First-principles data

compound  space group  method  mean atomic volume [Å³/atom]
Be3 Mg3 S5 Te1  P3m1, #156  HSE  19.7